We ran r2SCAN+rVV10 on (La, P) co-doped monoclinic Hf0.5Zr0.5O2 (P21/c) with 9.38% La and 9.38% P on the cation sites (stress-free, one quasi-random Hf13Zr13La3P3O64 cell) and found that its monoclinic cell angle is 96.6 deg and its volume per cation is 36.07 Å3. When (Sr, Nb) co-doped monoclinic HfO2 (P21/c) with 3.12% Sr and 6.25% Nb on the cation sites (stress-free, one quasi-random Hf29Nb2SrO64 cell) is calculated with r2SCAN+rVV10, the monoclinic cell angle is 99.1 deg and the volume per cation is 34.37 Å3.